Simulation summary

Calculations on Y on Al's site in Ga7AlAs8 in F-43m (an ordered alloy) with DD-RSH-CAM yield an Y–As nearest-neighbour bond length for charge 0 of 2.70 Å and an Y displacement from the ideal lattice site, charge state 0 of 0.15 Å.